First-principles data

| crystal | symmetry | system | measured | method | remark | result |
|---|---|---|---|---|---|---|
| rhombohedral LiScAlBiO6 | R3 | - | - | MACE-MPA-0+D3(BJ) (machine-learned potential) | - | volume 11.1 A^3/atom |
| Hf4PtPd | P4/mmm | +2.4% uniaxial strain along [001] | - | PET-OMAD-S (machine-learned potential) | - | volume 19.0 A^3/atom |
| rhombohedral CsLaO2 | R-3m | - | - | GGA-PBEsol | - | zero-frequency electronic refractive index (directional average) 2.041; ne − no -0.093 |
| cubic BeSiB | F-43m | same cell size and shape as BeAlB | - | r²SCAN | - | mean nearest-neighbour distance 2.143 Å; mean bond length between the Si site and its 4 nearest neighbours 2.143 Å |
| rhombohedral NiPd | R-3m | - | - | PET-OMat-S (machine-learned potential) | without LO-TO splitting | highest optical phonon frequency at Γ 275 cm^-1 |
| rhombohedral Sc3Bi2AgSe8 | R3m | - | - | r2SCAN+D3(BJ)-ATM+SOC | - | ΔEf -1.16 eV/atom |
| orthorhombic ordered Hf0.5Zr0.5B2 | Pmmm | (1+1) SL | - | r²SCAN | - | ΔEf -1.07 eV/atom |
| tetragonal ZrVSn | I4/mmm | - | - | r²SCAN | - | lowest zone-center optical phonon frequency (negative if imaginary) 94.32 cm^-1 |
| tetragonal TiNbAu | P4/nmm | pressurized to 4 GPa | - | r²SCAN | - | lattice parameter a 3.309 Å; c lattice constant 9.220 Å; mass density 11.11 g/cm3; mean nearest-neighbour distance 2.743 Å; minimum first-shell distance around Nb 2.780 Å; first-shell Nb bond distance (max.) 3.309 Å |
| Ta2GaC | R-3m | - | Ta2GaC (P63/mmc): density 13.05 g/cm³ (theoretical density from lattice parameters) | r²SCAN | - | mass density 12.82 g/cm3; mean nearest-neighbour distance 2.336 Å; lattice parameter a 3.122 Å; c lattice constant 20.43 Å; minimum nearest-neighbour distance for Ga 2.845 Å |
| rhombohedral In2Al3As4Sb | R3m | - | - | GGA-PBEsol | - | lowest zone-center optical phonon frequency (negative if imaginary) 34.91 cm^-1 |
| NiSn | P63/mmc | +1.5% uniaxial strain along [0001], other dimensions held | - | GGA-PBEsol | - | electronic density of states near the Fermi level (within about 0.2 eV) 0.533 states/eV per atom; ⟨vF⟩ 6.873 10⁵ m/s; total energy per atom referenced to zero strain 2.292 meV/atom; uniaxial stress (tension positive) 2.888 GPa |
| monoclinic IrAg2In3 | P2/m | - | - | HSE12s | - | calculated bandgap 0.00 eV |
| HfSn3S6Te2 | P3m1 | - | - | r2SCAN+D3(BJ) | - | ΔEf -0.71 eV/atom |
| Cd6Zn2SSe7 | P3m1 | +1.5% biaxial strain in the (0001) plane | - | BEEF-vdW | - | total energy per atom referenced to zero strain 2.542 meV/atom; average in-plane stress (tensile positive) 1.118 GPa |
| Sr2Bi2O7 | Imma | -2.4% uniaxial strain along [001] | - | HSE | - | calculated smallest valence-to-conduction band gap at the same k-point 2.018 eV; total energy per atom referenced to zero strain 4.735 meV/atom; uniaxial stress (tension positive) -4.237 GPa |